Computed values

With r2SCAN+rVV10, we obtain for initially bare CoSi2(111), ending in a Si-Co-Si trilayer, after adsorbing 16.4 F per nm² (1.10 nm² surface cell) (remark: a rebuilt layer, which a real surface needn't reach; from a provisional projection; r2SCAN+rVV10's magnetism here may be an artefact) an initial mean ICOHP of the Si–Co back bonds that survive modification, for surface Si that ends up lifted and bonded to 3 added F of -2.43 eV and a mean ICOHP of unbroken Si–Co backbonds after surface modification (lifted surface Si bound to 3 added F) of -3.14 eV.